[r²SCAN+rVV10] NbRh2Al [P4/mmm], (110) surface, 8.1 Å film: E_vac − E_F = 4.66 eV
[DFT-HSE06] Mo2S6Ta, neutral molybdenum vacancy (site 1 of 2) in a sheet, periodic cell with 27 atoms: E_vac − E_F = 6.10 eV
[r²SCAN+SOC] TaTi2Zn6(10-10) surface [P6/mmm, hexagonal], 18.9 Å thick film: E_vac − E_F = 4.76 eV
[DFT-PBEsol] InPd3(311) surface [Pm-3m, cubic], 7.2 Å thick film: E_vac − E_F = 4.66 eV
[DFT-HSE06] Ba5Ca, (10-10)-cut slab, t_film ≈ 13 Å, surface ∥ parent {11-20}_hex, Sr replacing the outermost Ba: E_vac − E_F = 2.49 eV
[vdW-DF2] MgScAu2 [P63/mmc], (11-20) surface, 11.3 Å film: E_vac − E_F = 3.69 eV
[vdW-DF3-opt1] AuCuSi [F-43m], (110) surface, 10.1 Å film: E_vac − E_F = 4.89 eV
[HISS] CoMnS3 [P21/m], (010) surface, 9.8 Å film (remark: doubtful): E_vac − E_F = 6.19 eV
[r²SCAN+SOC] LaSc5Zn4(101) surface [P4/mmm, tetragonal], 9.8 Å thick film: E_vac − E_F = 3.54 eV
[DFT-r2SCAN] TaV5W6, (001)-cut slab, around 13 Å thick, {110} surface in the parent cubic setting, substitutional Nb on the outermost V sites: E_vac − E_F = 4.83 eV
[DFT (LDA)] PdPt2(110) surface [I4/mmm, tetragonal], 7.8 Å thick film: E_vac − E_F = 5.82 eV
[HSE03] GeSc5Te4(100) surface [I4/m, tetragonal], 9.1 Å thick film: E_vac − E_F = 3.20 eV